hexagonal Zr₃Ta₂Ge₃ (P6₃/mcm), neutral vacant Zr site, 32-atom cell, chemical potentials of the pure elements
functional: GGA-PBEsol
formation energy: 3.14 eV

Zr2Te (C2/m), (100) surface, 15.2 Å film
functional: HSE06
remark: doubtful: it includes the strain energy of another functional's geometry
surface energy γ: 0.85 J/m2

cubic IrNiSi (F4̄3m), (110)-oriented surface, 7.7 Å thin film
functional: GGA-PBEsol
surface energy γ: 2.32 J/m2

monoclinic InGaAl₂O₆ (C2/c), (001)-oriented surface, 10.4 Å thin film
functional: GGA-PBEsol
electron affinity: 5.34 eV

1T-TiS₂ (P3̄m1), C-on-S substitution, 1 out of 18
functional: rVV10
DOS near EF (about ±0.4 eV): 0.296 states/eV per atom

Ni2AuInSb (P3m1), (11-20) surface, 8.5 Å film
functional: r²SCAN
calculated VBM–CBM gap: 0.00 eV

rhombohedral Ti₃Ni₄ (R3̄), Hf-on-Ti substitution, 1 out of 12
functional: GGA-PBEsol
DOS near EF (about ±0.4 eV): 0.850 states/eV per atom

Na4C4P3N (Fmm2)
functional: GGA-PBEsol
remark: doubtful
hole effective mass (harmonic mean over directions): 1.542 mₑ

orthorhombic BaScCuSe₃ (Cmcm)
functional: MACE-MPA-0+D3(BJ) (machine-learned potential)
bulk modulus B0: 53 GPa

rhombohedral Hf₃Zr₄N₇ (R3), Se-on-N substitution (site 2 of 3), 1 out of 14
functional: LDA
remark: doubtful: it includes the strain energy of another functional's geometry
energy of substitution: 4.99 eV

cubic MgZrRhZn (F4̄3m), Sn-on-Mg substitution, 1 out of 8
functional: OFR2
remark: doubtful: it includes the strain energy of another functional's geometry
energy of substitution: -0.39 eV

monoclinic Y₄CuSeS₂ (P2/m), Sc-on-Y substitution (next to 2 Cu, 3 S and 1 Se), 1 out of 16
functional: HSE06
energy of substitution: 0.45 eV